formula & symmetry & case & method & remark & anisotropic component (A∥ − A_iso)/2 of the ⁹¹Zr hyperfine tensor [MHz] \\
\hline
monoclinic zirconium oxide & P21/c & F-on-O substitution adjacent to an interstitial F atom (F(O)–F(i)), charge +1, spin 1/2, on the O site with 3 Zr at a mean 2.09 Å, about C1 symmetry, nucleus: Zr with 7 O at 2.06 to 2.32 Å and 1 F at 2.18 Å, 2.24 Å from the atom with the most spin & PBEsol on HSE06 geometries & the isotropic part lacks core polarization & -1.57 \\
HfZrO4 & Pc & La on Hf's site next to Ta on Hf's site, polar orthorhombic phase, Hf and Zr in alternate (001) planes, charge +1, spin 1/2, about C1 symmetry, nucleus: Zr with 7 O at 2.01 to 2.33 Å, 2.1 Å from the atom with the most spin & DD-PBE0 on HSE06 geometries & a lower, rearranged state exists; the isotropic part lacks core polarization & 0.86 \\